Computed values

O₂Ti(001) surface (Pnma, orthorhombic), 18.0 Å thick film / TPSS (remark: doubtful: it includes the strain energy of another functional's geometry) / surface energy 0.68 J/m² [experimental value: O2Ti (rutile, P42/mnm): mean surface energy 2.2 J/m² (anhydrous surface)]
NbMn (R-3m), (10-10) surface, 6.0 Å film / LDA (remark: doubtful: it includes the strain energy of another functional's geometry) / surface energy 2.46 J/m²
AgAlCo(110) surface (I4mm, tetragonal), 6.1 Å thick film / GGA-PBE / density of states within about 0.2 eV of the Fermi level 0.947 states/eV per atom
GeSSe (P3m1, trigonal) / PBE+D3(BJ) / lattice constant a 3.512 Å / lattice constant c 5.840 Å / density 4.890 g/cm³ / mean distance to the nearest neighbour 2.481 Å / mean spacing of the layers 5.840 Å [experimental value: GeSSe (α): density 4 g/cm³]
Mo2S2SeTe (P3m1), Bi substituting for Te, 1 in 4 / GGA-PBE / calculated gap between filled and empty levels 0.000 eV
Co₅F₅NaO₃ (Cm, monoclinic), neutral V_Co (next to 4 F and 2 O), calculated in a cell of 28 atoms / HSE (remark: not the ground state) / calculated widest gap near the Fermi level 0.716 eV / calculated gap between filled and empty levels 0.716 eV / net spin moment of the cell 27 μB / largest spin moment on one atom 2.989 μB
Al2O3 (R3m), (11-20) surface, 9.0 Å film / PBE+D3 / electron affinity 3.32 eV [experimental value: Al2O3 (phase not stated): electron affinity 1.92 eV]
Al₄CoNi₃ (R3̄m, rhombohedral), Ru_Co, 1-in-4 replacement / LDA / density of states within about 0.4 eV of the Fermi level 0.501 states/eV per atom
Cu2O (Pn-3m), neutral O vacancy, 24-atom cell, Cu-rich / GGA-PBEsol / defect formation energy 1.04 eV
BiSb₂ScTe₆, neutral V_Te (site 4 of 6) in a sheet, calculated in a cell of 20 atoms / GGA-PBEsol (remark: doubtful) / ionization potential 4.76 eV
CHfNW (P3m1, trigonal) / LDA / density of states within about 0.2 eV of the Fermi level 0.353 states/eV per atom / mean Fermi velocity 3.727 10⁵ m/s
rock-salt ClK(110) surface, 6.6 Å thick film / HSE06@PBE / calculated band gap 5.37 eV [experimental value: bulk ClK (Fm-3m): band gap 8.4 eV (direct)]
rutile VO2 (P42/mnm), (100) surface, 9.1 Å film / LDA (remark: doubtful) / density of states within about 0.2 eV of the Fermi level 0.684 states/eV per atom
tetragonal InTe₂Tl (I4/mcm, tetragonal), Hg_Tl, 1-in-8 replacement / PBEsol0 / calculated gap between filled and empty levels 0.629 eV / net spin moment of the cell 1 μB / largest spin moment on one atom 0.117 μB
Al₂NP (P3m1, trigonal), Mg_Al (4-fold site), +1% biaxial strain in the (0001) plane (indexed on the ordered cell), 1 in 18 / SCAN (remark: doubtful: the moment doesn't fit the electron count, so bands are partly filled on this k-mesh) / net spin moment of the cell 0.589 μB / largest spin moment on one atom 0.057 μB
anatase HfO₂(001) surface, 5.2 Å thick film / SevenNet-0 (machine-learned potential) / surface energy 1.22 J/m²
rock-salt OSr, N_O, 1-in-16 replacement / LDA (remark: doubtful) / largest spin moment on one atom 0.704 μB
Al₅Co (P2/m, monoclinic), neutral Al_Co, Co-rich limit, 24-atom supercell under +2% (001) biaxial strain ({111} of the parent cubic lattice) / GGA-PBEsol (remark: doubtful: it includes the strain energy of another functional's geometry) / defect formation energy 0.82 eV
Al₄As₂InP₃(112̄0) surface (R3m, rhombohedral), 4.0 Å thick film / LAK (remark: doubtful: it includes the strain energy of another functional's geometry) / surface energy 0.70 J/m²
PdS₂ (Pbca, orthorhombic), Au_Pd, 1-in-8 replacement / PBE+D3(BJ) / lattice constant a 5.573 Å / lattice constant b 5.632 Å / lattice constant c 7.025 Å / mean distance from the doped site to its 4 nearest neighbours 2.444 Å / change in volume per atom 0.916 %
Au₂S (Pn3̄m, cubic), neutral Au_S, calculated in a cell of 24 atoms / GGA-PBE (remark: doubtful: the k-mesh, or the interpolation on it, may be too coarse) / net spin moment of the cell 1 μB / largest spin moment on one atom 0.106 μB
HfZrN2 (C2/m), (010) surface, 4.8 Å film / GGA-PBE / density of states within about 0.2 eV of the Fermi level 0.662 states/eV per atom
Al₃Cu₄(112̄0) surface (R3̄m, rhombohedral), 4.0 Å thick film / r²SCAN / density of states within about 0.2 eV of the Fermi level 0.329 states/eV per atom
ordered Ta₀.₅Nb₀.₅Al₃ (Cmmm, orthorhombic), W_Nb, doped at 1 in 4, biaxially strained by -0.75% in the (010) plane (tetragonal {001}) / optB88-vdW (remark: doubtful: it includes the strain energy of another functional's geometry) / substitution energy 1.12 eV
Ge₂Zr(010) surface (Cmcm, orthorhombic), 14.9 Å thick film / GGA-PBEsol / surface energy 1.46 J/m²
Br₄CuGa (P2/m, monoclinic) / PBE+D3(BJ) / mean spacing of the layers 6.097 Å
Ba₂ClP(112̄0) surface (R3̄m, rhombohedral), 9.1 Å thick film / LDA / electron affinity 2.19 eV
ordered Sc₀.₅In₀.₅N (R3̄m, rhombohedral), neutral V_N (next to 6 In), vs. pure elements, 32 atoms/cell / PET-OMat-S (machine-learned potential) / defect formation energy 1.29 eV
GeSiSn(100) surface (Ima2, orthorhombic), H-terminated 6.2 Å slab / GGA-PBEsol / calculated band gap 1.15 eV
CoPtSi₄(112̄0) surface (R3̄m, rhombohedral), 3.9 Å thick film / GGA-PBEsol (remark: doubtful: it includes the strain energy of another functional's geometry) / surface energy 1.59 J/m²
MoO₄Ta (Pm, monoclinic), free-standing 2D crystal, thickness 1 layer / GGA-PBE / calculated band gap 0.00 eV
BaHfN₂(112̄0) surface (R3m, rhombohedral), 5.5 Å thick film / GGA-PBEsol / surface energy 0.98 J/m²